Task: estimate the rev-vdW-DF2 result for the reaction Me-amd* → CH3CNCH3* + CH3N* on Al-terminated θ-CuAl2(001) (Me-amd: N,N'-dimethylacetamidinate).
Answer: C-N distance in the transition state (breaking bond) 2.03 Å, magnitude of the transition state's imaginary frequency (rigid slab) 254 cm-1, net Bader charge on the adsorbate in the transition state -2.37 e and zero-point correction to the forward barrier -0.11 eV

Q: What does ωB97M-V//PBE0-D3(BJ) give for the gas-phase reaction SiH(NMe2)3 + H2O → Si(NMe2)3(OH) + H2 (remark: not checked against measurements; the barrier from the reactants' complex may be much higher)?
A: The activation enthalpy at 298 K (one step, from separated reactants) is 140.3 kJ/mol, the Gibbs energy of activation at 298 K and 1 bar (one step, from separated reactants) is 189 kJ/mol, the Gibbs energy of activation at 500 K and 1 bar (one step, from separated reactants) is 222 kJ/mol and the Gibbs energy of activation at 700 K and 1 bar (one step, from separated reactants) is 255 kJ/mol.

Q: What does LAK on r²SCAN geometries give for a Ga atom (bonded to 4 O; to 5 O without the defect; 2.35 Å from the defect) at an O vacancy (charge +2; the missing O was bonded to 3 Ga and 1 Zn; nearest metals Ga at 2.1 Å, Zn at 2.3 Å, Ga at 2.4 Å, Ga at 2.4 Å and Ga at 3.1 Å) in amorphous InGaZnO4 of low density (5.53 g/cm³) (remark: such values missed their lab check; a learned potential made the glass)?
A: The quadrupole coupling C_Q of ⁷¹Ga is -16.7 MHz.

Task: estimate the optB88-vdW//rev-vdW-DF2 result for adsorbed Ta(CH3)Cl2 on Al-terminated Al3Ta(110) (remark: the same calculation in rev-vdW-DF2 missed its lab check).
Answer: formation energy (against Ta(s), CH4(g), HCl(g) and H2(g)) -2.25 eV

Q: What does rev-vdW-DF2 give for substitutional Cl on the S site in freestanding 2H-WS2 monolayer (remark: a lower bound, as the guest's own compounds aren't counted; not checked against measurements)?
A: The formation energy when neutral (W-rich, with Cl from Cl2 gas) is 0.30 eV and the formation energy when neutral (S-rich, with Cl from Cl2 gas) is 1.55 eV.

Task: estimate the a mean-field microkinetic model on rev-vdW-DF2 (worse than guessing on published processes) result for the Ir(C2H4)2(acac)/purge/O3/purge cycle for thermal ALD of Ir on Ir(111) (doses: 10 Pa for 2 s then 100 Pa for 10 s, with 5 s purges, acac: acetylacetonate) (remark: this model missed its lab check; the model has no sink for the precursor's carbon, so any that stays limits growth; no sign that the precursor is stable; saturation is unsure, as dense layers rebuild the surface; the precursor may go on decomposing, so the real window may end far lower; the film may be impure).
Answer: highest temperature of the ALD window (scanned from 50 to 400 °C) 375 °C

Task: estimate the HSE06 result for an O vacancy near the interface of amorphous ZrO2 on amorphous Al2O3 (3.1 Å into the amorphous Al2O3 from interface 2, at a site bonded to 3 Al, Fermi level at the VBM of amorphous ZrO2, against O2 molecules) (remark: one site in one model; not checked against measurements).
Answer: formation energy (charge +1) 2.41 eV and formation energy (charge 0) 6.08 eV

Task: estimate the PBEsol result for Rh_6/θ-TaN(0001) with 1 ML NH occupying the next N sites (adsorption only, no surface reaction) (remark: the same calculation in r2SCAN+rVV10 missed its lab check; a lower flat form between the capping groups may have been missed; rests on an intact structure that is metastable against reacting with the surface; the program warned about an electronic state; an idealized termination; the flat form isn't level).
Answer: energy of the heaped or upright form less the flat-lying form -3.10 eV